crystal  system  method  remark  solute binding energy relative to a substitutional site in bulk Mo, negative if bound [eV]
Y at the bcc Mo Σ3(110) twist grain boundary  substitutional at the most compressed Mo site, one solute per 0.84 nm²  r²SCAN  this method missed its lab check  0.21